First-principles data

loss of H⁻ from gaseous WHCl$_{2}$⁻ to give WCl$_{2}$ / ωB97M-V//ωB97X-D3(BJ) (remark: not checked against measurements; a ground state's spin is unsure) / dissociation energy D_0: 4.03 eV
the gas-phase dissociation ZnEt2(NMe3)⁺ → ZnEt2⁺ + NMe3 / ωB97M-V//ωB97X-D3(BJ) (remark: not checked against measurements) / dissociation energy D_0: 1.62 eV
gas-phase dissociation CF3OCH3⁻ (in loosely held pieces) → CF3O + CH3⁻, parent molecule: methyl trifluoromethyl ether / ωB97M-V//ωB97X-D3(BJ) (remark: not checked against measurements) / dissociation energy D_0: 4.52 eV
the gas-phase dissociation Sc(MeCp)2⁺ → Sc(MeCp) + MeCp⁺ / ωB97M-V//ωB97X-D3(BJ) (remark: not checked against measurements; a ground state's spin is unsure) / dissociation energy D_0: 7.50 eV
gas-phase dissociation ZnMe(O2CH)⁻ → ZnMe⁻ + O2CH / ωB97M-V//ωB97X-D3(BJ) (remark: not checked against measurements) / dissociation energy D_0: 3.94 eV
gas-phase dissociation TiF2(NMe2)⁻ → TiF2⁻ + NMe2 / ωB97M-V//ωB97X-D3(BJ) (remark: not checked against measurements; a ground state's spin is unsure) / dissociation energy D_0: 3.02 eV
gas-phase dissociation CF3CH=CHCF3⁺ → CF3CHCHCF2⁺ + F, parent molecule: (E)-1,1,1,4,4,4-hexafluoro-2-butene / ωB97M-V//ωB97X-D3(BJ) (remark: not checked against measurements) / dissociation energy D_0: 1.58 eV
gas-phase dissociation WCl5(SMe)⁻ → WCl4(SMe)⁻ + Cl / ωB97M-V//ωB97X-D3(BJ) (remark: not checked against measurements; far from the other functionals) / dissociation energy D_0: 2.58 eV